tetragonal SrTiO3 in I4/mcm, Mg on Ti's site next to a vacancy of O, charge +1, spin 1/2, on the O site with 4 Sr and 2 Ti at a mean 2.49 Å, about C1 symmetry, nucleus: Mg with 5 O at 1.94 to 2.01 Å, part of the defect, 4.21 Å from the atom with the most spin by r2SCAN on HSE06 geometries (remark: this charge is never the stable one; some of the distortion may be the host's own; the isotropic part lacks core polarization) → isotropic ²⁵Mg hyperfine coupling a -0.01 MHz, axial ²⁵Mg hyperfine coupling b (A∥ = a + 2b) -0.04 MHz
amorphous In-Zn oxide (In:Zn = 1:5), O atom (bonded to 2 In and 2 Zn; 3.33 Å from the defect) at interstitial H (charge +1; as a hydroxyl; nearest metals Zn at 2.4 Å, Zn at 2.6 Å, Zn at 2.6 Å, Zn at 2.8 Å and Zn at 2.9 Å) by HSE06 on r2SCAN geometries (remark: such values missed their lab check; a learned potential made the glass; includes a lasting rearrangement of the glass) → quadrupole coupling C_Q of ¹⁷O -2.03 MHz
an O vacancy near the interface of HfO2/SiO2 on Si(001) (model 2), 3.7 Å into the amorphous HfO2 from interface 3, the second interface of SiO2 with HfO2, at a site bonded to 3 Hf, Fermi level at the VBM of Si, against O2 molecules by HSE06 (remark: one site in one model; not checked against measurements) → formation energy (charge +1) 4.89 eV, formation energy (charge 0) 6.01 eV
beta-Ga2O3, nearest-neighbor Li_Ga–V_O pair, charge -1, spin 1/2, on the O site with 3 Ga at a mean 1.91 Å and the Ga site with 6 O at a mean 2.00 Å, about C1 symmetry, nucleus: O with 3 Ga at 1.83 to 1.95 Å, 3.26 Å from the atom with the most spin by HSE06 (remark: this charge is never the stable one) → isotropic ¹⁷O hyperfine coupling a -12.3 MHz, axial ¹⁷O hyperfine coupling b (A∥ = a + 2b) -2.27 MHz, quadrupole coupling eQVzz/h of ¹⁷O 5.06 MHz, field-gradient asymmetry η 0.41, net spin on the atom (in its Voronoi cell) 0.025 electrons, net s spin on the atom (in its PAW sphere) 0.001 electrons
bare TiN(100), ordered monolayer of the alcohol C8H18O (R-OH → RO* + ½ H2, R = octyl), 3.74 molecules per nm², 1 per cell by optB88-vdW on rev-vdW-DF2 geometries (remark: not checked against measurements) → reaction energy per molecule (from the uncoated surface and the gas, negative if favourable) -2.30 eV
Si3H8(ads) → SiH3SiH2SiH2(ads) + H(ads) on TiSi2(111) (C54 phase, Si termination, Br precoverage 8.8 nm⁻²), A = 1.36 nm² by rev-vdW-DF2 (remark: this method missed its lab check on clean surfaces' barriers; the layer has a lower arrangement that the search missed; the surface itself rearranges; counts from the reactant's rearranged layer; the top may be too high, as its layer is in a higher form than the reactant's; the search may have missed a lower arrangement of the layer; may include a further rebuilding of the surface; the layer is metastable) → energy of the transition state relative to the gas-phase reactant 1.84 eV
cubic Cu in Fm-3m, cubic, Zr randomly substituted for Cu, c = 2.9/100 per lattice site by LDA on PBEsol geometries → density of states at the Fermi level 0.33 states/(eV atom)
Si(100)-(2×1), with one H on each dimer atom, band of the bend of CH bonded to two C and Ru (mixed with the C-C stretch of CH bonded to two C and Ru; the 2nd highest in wavenumber of 5 such; 2 modes per cell) at the reacting site after the step Si-H* + Ru(EtCp)(dmpd) → Si-Ru(EtCp)* + Hdmpd (dmpd = 2,4-dimethylpentadienyl), 1.2 nm² cell by rev-vdW-DF2 (remark: the product may have lower forms) → harmonic wavenumber (intensity-weighted mean) 1188 cm-1
polar orthorhombic (Pca21) ZrO2 with La on 6.25% of the cation sites and Ta on 6.25% of the cation sites, (001) film at 0% biaxial strain, one quasi-random Zr28La2Ta2O64 cell, uniform polarization reversal through the tetragonal structure by r2SCAN+rVV10 (remark: this method missed its lab check; real films switch at far lower fields) → intrinsic coercive field from the path's steepest slope (forward) 9.1 MV/cm, intrinsic coercive field from the path's steepest slope (backward) 7.1 MV/cm
AlN(10-10), with one OH on each top Al and one H on each top N, band of the antisymmetric C-H stretch of CH3 bonded to Si (6 modes per cell) at the reacting site after the step O-H* + SiMe3(NMe2) → O-SiMe3* + HNMe2, 0.9 nm² cell by rev-vdW-DF2 (remark: not checked against measurements; the product may have lower forms) → infrared intensity (per cell, field normal to the surface) 20 km/mol
substitutional P on the Al site at the RuAl(110)/Ti(0001) coincidence interface, 1 solute per 1.26 nm², 10:18 surface unit cell match, twist angle 5.3°, Ti strain -2.2% and -4.2% by r2SCAN (remark: not checked against measurements; an idealized interface, with no sites tried inside the Ti) → segregation energy from a substitutional site in bulk RuAl (negative if bound) (most stable site) -0.21 eV
tetragonal Ta4N3 in I4/mmm, tetragonal, F_i center, lowest-energy site, F coordinated by 5 Ta and 3 N by r2SCAN → Bader charge of F -0.85 e, Bader volume of F 8.3 Å³
(101) surface of α-cristobalite SiO2 with 4.9 Q³ silanols/nm², band of the Hf-Cl stretch of Cl bonded to Hf (mixed with the Hf-O stretch of OH bonded to Hf and Si; the lower in wavenumber of 2 such; one mode per cell) at the reacting site after the step O-HfCl3* + MeOH → O-HfCl2(OMe)* + HCl (earlier: HfCl4 binds at O-H and loses Cl as HCl), simulation cell of 1.6 nm² by rev-vdW-DF2 (remark: such values missed their lab check in r2SCAN+rVV10; the product may have lower forms; less sure, as it couples to atoms that were held) → harmonic wavenumber 318 cm-1
AlOF (amorphous), ligand transfer F* + BBr3 → Br* + BFBr2, which hands Br to a top Al atom (originally bonded to 4 F and 2 O), cell area 1.39 nm² by ωB97M-V//r2SCAN+rVV10 (remark: r2SCAN+rVV10 missed its lab check on barriers; a lower path may exist; one site of one small amorphous model; the saddle may be that of another motion; the starting site has a lower form) → activation barrier (from the adsorbed state) 0.89 eV, transition-state energy (relative to the separated reactants) 0.19 eV, reverse barrier (from the adsorbed products) 0.28 eV
inward diffusion of O at the ferromagnetic Ni(111) surface, the most weakly bound atom of an adsorbed layer of 4.2 O atoms/nm² (2 per cell), with the others left on the surface, from its most stable site up to 2.15 Å deep to that 2.15 to 4.3 Å deep by BEEF-vdW on rescaled rev-vdW-DF2 geometries (remark: not checked against measurements; not the effective barrier, as the route passes a lower minimum that would trap the atom) → energy of the saddle point relative to the starting site (without zero-point energy) 1.20 eV
reaction SiH3Cl* → SiH3* + Cl* on Si-terminated IrSi(011) (axes b < a < c) precovered with 2.5 CH2CHCH2 per nm², A = 1.57 nm² by harmonic transition-state theory on rev-vdW-DF2 (remark: this method missed its lab check on clean surfaces' barriers; the saddle has no imaginary mode on a rigid slab; the layer rearranges into a higher form than its reference, and a lower one may exist; the saddle is mainly another motion than the bond's breaking; further bonds break past the saddle) → log10 of the forward rate constant in s⁻¹ (200 °C) 5.4, log10 of the forward rate constant in s⁻¹ (300 °C) 6.5, log10 of the forward rate constant in s⁻¹ (400 °C) 7.3, log10 of the backward rate constant in s⁻¹ (300 °C, per site at unit coverages) -5.2, log10 of the reaction probability per collision from the gas (300 °C, if the layer doesn't block it) -6.3
ordered Hf0.5Zr0.5O2 in Pc, monoclinic, Cr_Hf center, spin state with total moment 2 μB for defect charge 0 and 3 μB for defect charge -1 by r2SCAN (remark: the host also self-traps holes; such barriers missed their lab check, and real ones can be far lower) → Marcus capture barrier (hole capture at charge -1) 0.01 eV
one adsorbed iridium atom at a step with a triangular microfacet (B type) on the (0001) surface of magnesium by r2SCAN+rVV10 (remark: this method missed its lab check on barriers; the adatom is metastable, as it's lower once it enters or rearranges the surface; it may sink or react before it hops) → hopping barrier on the upper terrace 0.178 eV, hopping barrier along the step's foot 0.269 eV
Ge•(Si₂Ge) dangling bond near the relaxed Si0.75Ge0.25(001)/SiO2 boundary, 0.9 Å into the Si0.75Ge0.25 from interface 1, total charge 0, reaction: Ge• + H2O → Ge-OH + H by HSE06 (remark: one path at one site in one model; the released atom ends up bonded, not free; an end point may not be fully relaxed; not checked against measurements) → forward barrier 0.90 eV, reverse barrier 0.70 eV, reaction energy (final less initial state) 0.20 eV
non-centrosymmetric orthorhombic Pca21 Hf0.5Zr0.5O2 with Se on 1.56% of the anion positions, stress-free, one Hf16Zr16O63Se SQS, monodomain, 1 = long axis, 3 = polarization direction with fluorite as the nonpolar reference by PBEsol (remark: not checked against measurements) → piezoelectric constant e33 -1.33 C/m², piezoelectric constant e31 -1.46 C/m², piezoelectric constant e32 -1.40 C/m², piezoelectric constant e15 -0.14 C/m², piezoelectric constant e24 0.69 C/m²
non-crystalline InGaZnO4 formed by cooling at 270 kelvin per picosecond, In atom (with a share of the trapped electrons; neighbours O at 2.16, 2.28, 2.37 and 2.57 Å; nearest metal Zn at 2.99 Å; 2.62 Å from the defect) at interstitial H (charge -1; as a hydroxyl; nearest metals In at 2.4 Å, In at 2.6 Å, Zn at 2.6 Å, Zn at 2.8 Å and Ga at 2.9 Å) by r2SCAN (remark: such values missed their lab check, which had only other elements; a learned potential made the glass; it may ionize in a larger cell; metals trap two of the electrons, and in HSE06 such forms are almost never as stable as charge +1; includes a lasting rearrangement of the glass) → quadrupole coupling C_Q of ¹¹⁵In -246 MHz, field-gradient asymmetry η 0.72
clean (111) surface of silver, gain peak (mostly the antisymmetric deformation of CH3 bonded to N) in the infrared difference spectrum (after less before, reacting groups only, field normal to the surface, 20 cm-1 line width) of the step SiMe3(NMe2) → SiMe3* + NMe2*, simulation cell of 1.2 nm² by r2SCAN+rVV10 (remark: not checked against measurements; the product may have lower forms) → infrared intensity gained (per cell, as that of one line of the same height) 3.1 km/mol
Ir(111)-(2×2)-O (fcc hollow, 1/4 ML), gain peak (mostly the umbrella of CH3 bonded to Pt; the lower in wavenumber of 2 such) in the infrared difference spectrum (after less before, reacting groups only, field normal to the surface, 20 cm-1 line width) of the step Pt(MeCp)Me3 → C9H15Pt* + H* (Pt(MeCp)Me3 dissociates at a C-H bond of the ring's methyl), simulation cell of 1.0 nm² by r2SCAN+rVV10 (remark: not checked against measurements; the product may have lower forms) → infrared intensity gained (per cell, as that of one line of the same height) 1.8 km/mol
ZrH3Cl + SiH4 → ZrH4 + SiH3Cl (gas-phase ligand exchange) by PW6B95-D3(BJ)//ωB97X-D3(BJ) (remark: not checked against measurements) → reaction enthalpy at 298 K 139.4 kJ/mol
amorphous In-Ga-Zn oxide (In:Ga:Zn = 5:1:6), O atom (bonded to 2 In and 1 Ga; 1.58 Å from the defect) at interstitial H (charge +1; as a hydroxyl; nearest metals Zn at 2.4 Å, Zn at 2.4 Å, In at 2.6 Å, Ga at 2.7 Å and In at 2.9 Å) by HSE06 on r2SCAN geometries (remark: such values missed their lab check; a learned potential made the glass) → quadrupole coupling C_Q of ¹⁷O 3.20 MHz
P substituting for Sc at the coincidence interface of Al3Sc(111) with N-terminated TiN(111), one solute atom per 0.87 nm², matched at 1:4 surface cells, rotated by 0°, TiN strained by -3.4% and -3.4% by r2SCAN (remark: not checked against measurements; an idealized interface, with no sites tried inside the TiN) → segregation energy from a substitutional site in bulk Al3Sc (negative if bound) (most stable site) -0.77 eV
hydroxyl-covered wurtzite-type ZnO(0001) bearing 5.6 bridge-bonded OH groups per square nanometer, N atom (bonded to 2 C and Si, and to Zn of the surface) of intact adsorbed SiMe3(NMe2), adsorbate coverage of 0.92 per nm² by PBEsol ΔSCF on r2SCAN+rVV10 geometries (remark: its lab check passed, but had no case like this; the slab has an unscreened polarization field; the slab's own field lowers the top's lines by roughly 0.2 eV against the substrate's; a bond of the surface opens) → core-level N 1s binding energy (from the vacuum level of the adsorbate-free surface, calibrated to one measured line) 403.11 eV
Langmuir–Hinshelwood step from Co(acac)3* and O* to Co(CH3C(O)CHC(CH2)O)(acac)2* and OH* on Co(0001), acac: acetylacetonate by optB88-vdW//rev-vdW-DF2 (remark: the same calculation in rev-vdW-DF2 missed its lab check; the barrier may be far too high, as the path may not begin at the reactant's lowest pose; only an estimate, as no saddle converged) → activation barrier from the separately adsorbed reactants 1.05 eV
reaction Ru(cymene)(tmm)* → Ru(cyclo[C(CH(CH3)2)CHCHC(CH2)CHCH])(tmm)* + H* on Ru(0001) precovered with 7.5 NH per nm², 1.59 nm² cell, cymene: p-cymene, tmm: trimethylenemethane by optB88-vdW//rev-vdW-DF2 (remark: the same calculation in rev-vdW-DF2 missed its lab check on clean surfaces' barriers; the layer has a lower arrangement that the search missed; it binds differently on the clean surface) → energy of the transition state less that on the clean surface, both relative to the gas 1.17 eV
Ti(NMe2)4 adsorbed on hydroxylated bixbyite In2O3(111), with 3.4 bridging OH per nm², coverage 0.56 per nm², intact by ωB97M-V//r2SCAN+rVV10 (remark: not checked against measurements; a bond of the surface opens) → adsorption energy (negative if bound) -1.86 eV
the aqueous oxidation of the Si-Si bond of SiHF-Si on an edge of a ten-atom cage cut from silicon and capped with H, as on a (100) face (a cluster model of silicon) by ClO⁻, 3 further explicit waters, etchant at 1 mol/L, an alternative to the lowest path found, one-step oxidation by PBE0-D3(BJ)/SMD//B3LYP-D4 (remark: this method missed its lab check; only the oxidant's O transfer was searched, and its Cl transfer may be much faster) → Gibbs energy barrier at 25 °C (largest rise from the reactants or any minimum reached first) 49.3 kJ/mol
polar orthorhombic (Pca21) Hf0.25Zr0.75O2 with Ti on 6.25% of the cation sites, stress-free, one quasi-random Zr23Hf7Ti2O64 cell, single domain, axis 1 the long one and 3 along the polarization as counted from fluorite by LDA (remark: not checked against measurements) → elastic constant C44 86 GPa, elastic constant C55 90 GPa, elastic constant C66 131 GPa